DFT results

crystal; case; method; result
rutile germanium(IV) oxide; Co incorporated on the Ge sublattice, charge -2, spin 3/2, about D2h symmetry, nucleus: Ge with 6 O at 1.81 to 1.96 Å, 3.4 Å from the atom with the most spin, mean of 4 alike; HSE; "quadrupole coupling eQVzz/h of ⁷³Ge -13.0 MHz; field-gradient asymmetry η 0.64; net spin on the atom (in its Voronoi cell) 0.002 electrons; net s spin on the atom (in its PAW sphere) 0.001 electrons; net p spin on the atom (in its PAW sphere) 0.001 electrons"
sapphire (aluminum(III) oxide); Ge incorporated on the Al sublattice paired with La incorporated on the Al sublattice, charge +2, spin 1/2, about C1 symmetry, nucleus: Ge with 6 O at 1.87 to 1.94 Å, part of the defect, 5.34 Å from the atom with the most spin; HSE; "quadrupole coupling eQVzz/h of ⁷³Ge -5.06 MHz; field-gradient asymmetry η 0.35; net spin on the atom (in its Voronoi cell) 0.000 electrons"